First-principles data

| Compound | Space group | Case | Method | Remark | Result |
|---|---|---|---|---|---|
| alpha-H2Mg(101) slab | P4_2/mnm, No. 136 | terminated by H over Mg | r2SCAN meta-GGA | - | out-of-plane displacement of outer hydrogen atoms (positive away from the slab centre) 0.02 Å |
| rhombohedral GeTe | - | vanadium-on-Ge substitution, in the growth regime where the defect forms most readily | r²SCAN+rVV10 with HSE06 band edges | - | defect formation energy with E_F halfway between the VBM and CBM 0.77 eV |
| cubic IrSbTe | P2_13, No. 198 | As-on-Te substitution, in the growth regime where the defect forms most readily | r²SCAN with HSE06 band edges | - | formation energy at the VBM for charge state 0 1.21 eV; formation energy at the VBM for charge state -1 1.21 eV |
| CsScMo2O8 | P-3m1 | O vacancy, site 6i at 0.17 0.83 0.35 | DD-RSH-CAM | further charges may be stable | E(2+/+) - E_VBM 4.06 eV; E_CBM - E(2+/+) 3.55 eV; E(+/0) - E_VBM 6.14 eV; E_CBM - E(+/0) 1.47 eV |
| MnGeO3 | C2/c | (110) surface, ending in O over Mn | r²SCAN+U | - | atom-projected moment m of the Mn atoms closest to the surface 3.99 μ_B |
| trigonal CsO12Se2Ta3 | P-3m1, No. 164 | interstitial O | r²SCAN with HSE06 band edges | further charges may be stable | E(2+/+) - E_VBM 1.51 eV; E_CBM - E(2+/+) 2.63 eV; E(+/0) - E_VBM 1.56 eV; E_CBM - E(+/0) 2.58 eV; E(0/2−) - E_VBM 2.36 eV; E_CBM - E(0/2−) 1.79 eV |
| marcasite-type FeSe2 | Pnnm | Se vacancy, in the growth that favours it most | r²SCAN with HSE06 band edges | - | defect formation energy with E_F halfway between the VBM and CBM 3.12 eV |
| orthorhombic BeTe2Zn | Pmn2_1, No. 31 | Te antisite on the Zn site | r²SCAN+rVV10 with HSE06 band edges | - | no-phonon line energy for hole trapping by the defect in charge state -1 1.32 eV; E_rel (h⁺ capture at q = -1) 0.72 eV; mean phonon energy of the q → q + 1 hole-capture transition with q = -1 14 meV; S (Huang–Rhys, lower bound) for h⁺ capture at q = -1 52.0; classical nonradiative hole-trapping barrier (defect charge -1 before capture) 0.13 eV; luminescence peak if a centre of charge -1 captures a hole radiatively 0.60 eV |